Crystal; System; Theory; Remark; Result
α-cristobalite SiO2(101) with 4.9 single silanols per nm²; "C atom (in a molecule with no bond to the surface; bonded to 3 H and Si; one of 3 alike) of intact adsorbed SiMe3(NMe2), coverage 0.61 per nm²"; PBEsol ΔSCF on r²SCAN+rVV10 geometries; not checked against measurements; core-level C 1s binding-energy shift (relative to C bonded to 3 H and Si in gaseous SiMe3(NMe2)) 0.00 eV
hydroxylated α-Al2O3(0001) slab carrying 15.3 bridging OH groups per square nanometer of surface; "C atom (in C10H14IrO4; bonded to 3 H and C; one of 4 alike) of the adsorbed product of the step O-H* + Ir(acac)3 → O-Ir(acac)2* + Hacac, coverage 0.73 × 10¹⁴ cm⁻²"; r²SCAN ΔSCF on r²SCAN+rVV10 geometries; "not checked against measurements; the product may have lower forms"; "core-level C 1s binding-energy shift (relative to C bonded to 3 H and C in gaseous Ir(acac)3) -1.03 eV; initial-state part of the C 1s shift (relative to C bonded to 3 H and C in gaseous Ir(acac)3) -0.36 eV; final-state (screening) part of the C 1s shift (relative to C bonded to 3 H and C in gaseous Ir(acac)3) -0.67 eV"
monoclinic HfO2(-111) hydroxylated to 2.3 bridged and 2.3 terminal OH groups/nm²; "C atom (bonded to 2 H and 2 C; one of 2 alike) of intact adsorbed BuOH, coverage 0.76 × 10¹⁴ cm⁻²"; r²SCAN ΔSCF on r²SCAN+rVV10 geometries; not checked against measurements; "core-level C 1s binding-energy shift (relative to C bonded to 2 H and 2 C in gaseous BuOH, 1.51 and 1.52 Å from its heavy neighbours) 0.00 eV; initial-state part of the C 1s shift (relative to C bonded to 2 H and 2 C in gaseous BuOH, 1.51 and 1.52 Å from its heavy neighbours) 1.08 eV; final-state (screening) part of the C 1s shift (relative to C bonded to 2 H and 2 C in gaseous BuOH, 1.51 and 1.52 Å from its heavy neighbours) -1.08 eV"
Si(100)-(2×1) with every dimer capped by one OH and one H, the OH groups aligned on one side of the row; "C atom (in a molecule with no bond to the surface; bonded to 2 H, O and C) of intact adsorbed EtOH, coverage 0.85 × 10¹⁴ cm⁻²"; PBEsol ΔSCF on r²SCAN+rVV10 geometries; not checked against measurements; core-level C 1s binding-energy shift (relative to C bonded to 2 H, O and C in gaseous EtOH) -1.53 eV
Ru(0001)-p(2×2)-O (θ = 1/4, hcp sites); "C atom (bonded to 3 H and N; one of 3 alike) of intact adsorbed NMe3, coverage 0.99 × 10¹⁴ cm⁻²"; r²SCAN ΔSCF on r²SCAN+rVV10 geometries; not checked against measurements; "core-level C 1s binding-energy shift (relative to C bonded to 3 H and N in gaseous NMe3, after adding the adsorbate-free surface's work function) -0.75 eV; initial-state part of the C 1s shift (relative to C bonded to 3 H and N in gaseous NMe3, after adding the adsorbate-free surface's work function) 1.44 eV; final-state (screening) part of the C 1s shift (relative to C bonded to 3 H and N in gaseous NMe3, after adding the adsorbate-free surface's work function) -2.19 eV"
(0001)-oriented wurtzite-phase ZnO, surface-hydroxylated to 5.6 bridging OH groups/nm²; "C atom (in C2H5S; bonded to 3 H and C) of the adsorbed product of the step OH* + EtSH → SEt* + H2O, coverage 0.92 × 10¹⁴ cm⁻²"; PBEsol ΔSCF on r²SCAN+rVV10 geometries; "not checked against measurements; the slab has an unscreened polarization field; the product may have lower forms"; core-level C 1s binding-energy shift (relative to C bonded to 3 H and C in gaseous EtSH) -2.15 eV
Mo(110) with one threefold-site O atom per two top-layer Mo atoms (2×1 periodicity); C atom (bonded to H and 2 C, and to 2 Mo of the surface) of intact adsorbed (benzene)(1,3-cyclohexadiene)ruthenium, coverage 0.89 × 10¹⁴ cm⁻²; RPBE ΔSCF on r²SCAN+rVV10 geometries; "not checked against measurements; partly dissociated, with a bond stretched by over 18%; at best metastable, as a reacted form is lower"; core-level C 1s binding-energy shift (relative to C bonded to H, 2 C and Ru in gaseous Ru(C6H6)(chd), 1.42, 1.42 and 2.21 Å from its heavy neighbours, after adding the adsorbate-free surface's work function) -1.26 eV
SiO2 on 4H-SiC(0001) and (000-1) (model 4); "C atom (bonded to 1 F at 1.39 Å and 3 C at 1.63 Å; bonded to the added F; 0.9 Å into the 4H-SiC from the interface at the Si face (0001) of 4H-SiC) at a C dangling bond (backed by three C, a C on a Si site of the top layer) with added F (charge 0; 0.2 Å into the 4H-SiC from the interface at the Si face (0001) of 4H-SiC) in a stack"; HSE06 ΔSCF; "atoms' shifts narrowly missed their lab check; one small model of the interface"; core-level C 1s binding-energy shift (relative to the same atom without the defect) 2.17 eV